DFT results

HSE06 (partly with r2SCAN force constants) + T-matrix and Boltzmann transport predicts that Sr substituting for Si in 3C-carborundum (RTA at 300 K, q = +2, S = 2/2, n_def = 1×10²⁰ cm⁻³, without phonon–carrier scattering) (remark: the same calculation in r2SCAN missed its lab check on dopants that give free carriers; the defect's scattering is probably a little low; leaves out scattering by the defect's spin or reorientation; may not be converged in the phonon mesh; from a small supercell, whose images affect the defect strongly) has a phonon frequency (below which 50% of the heat is carried) of 4.9 THz and a phonon mean free path (below which 50% of the heat is carried) of 180 nm.